Simulation summary

Formula & Space group & Case & Functional & Remark & Mean atomic volume [Å³/atom] \\
\hline
SrAg₆As₂ & P4/mmm & under an applied pressure of 3 GPa & PET-MAD-S 1.6 (machine-learned potential) & - & 19.2 \\
Ta₂Pd₃Pt₃ & Pmmm & - & SevenNet-0 (machine-learned potential) & - & 15.8 \\
Nb2CoZn & P4/mmm & - & GGA-PBEsol & - & 14.6 \\
Rb₂ScSbS₄ & P2/m & - & SevenNet-0 (machine-learned potential) & - & 26.6 \\
K₂Sb₂SSe₃ & P1 & under an applied pressure of 8 GPa & HSE & - & 23.9 \\
ordered MnSi₀.₅Ge₀.₅ & P2₁ & - & HISS & doubtful & 16.7 \\
BaAgNiAl5 & Imm2 & - & BEEF-vdW & - & 19.8 \\
Ti₂In₃ & P4/m & - & HISS & - & 19.5 \\
C₂H₆Se₆ & P2₁/c & - & r2SCAN+D3(BJ)-ATM & - & 18.8 \\
Sr2Cu2BiSb & P-4m2 & - & r²SCAN & - & 26.6 \\
Nb5Ir & Cmmm & - & MACE-MPA-0 (machine-learned potential) & - & 17.4 \\
PbZrF₆ & Cmme & - & GGA-PBEsol & - & 14.0 \\